Computed values

Formula	Symmetry	System	measured	Theory	Result
CoHf2V3	R-3m	-	-	r2SCAN+rVV10	magnetic moment 0.00 μB per atom
Rh2Ru	I4/mmm	-	-	r2SCAN+rVV10	mass per unit volume 12.56 g/cm3; energy relative to competing phases 5 meV atom⁻¹; cohesive energy per atom 6.11 eV atom⁻¹; density of states at the Fermi level 0.91 per eV per atom
CaBr4	P-1	(100) surface	-	r²SCAN	surface energy 0.13 J m-2
MoNi8	I4/mmm	(301)-oriented surface	-	r²SCAN	work function φ 5.04 eV
Ba2Ca(BO3)2	R-3m	-	-	r²SCAN	enthalpy of formation -3.10 eV atom⁻¹
La2Ni3ZnSi4	P-4m2	-	-	r²SCAN	bulk elastic modulus 120 GPa
α-CuInSe2	-	-	formation enthalpy -200 kJ/mol	r2SCAN+rVV10	enthalpy of formation -0.54 eV atom⁻¹
Sc3Te4	R3m	-	-	rev-vdW-DF2	mass per unit volume 5.39 g/cm3; energy relative to competing phases 75 meV atom⁻¹; density of states at the Fermi level 0.36 per eV per atom
Al2Fe8Si	C2/m	(51-1)-oriented surface	-	r²SCAN	surface energy 2.08 J m-2
filled beta-Mn-type CMo3Re2	-	(211)-oriented surface	-	r²SCAN	work function φ 4.27 eV
BrSbSe	Pnma	(001)-oriented surface	-	r2SCAN+rVV10	surface energy 0.28 J m-2
SrPtCd	Pnma	-	-	the Boltzmann equation for a metal (r2SCAN, scaled by Ziman's formula, with PBEsol's spin-orbit correction)	r2SCAN Ziman electron-phonon resistivity at 77 K, SOC-corrected where applicable 3.76 micro-ohm cm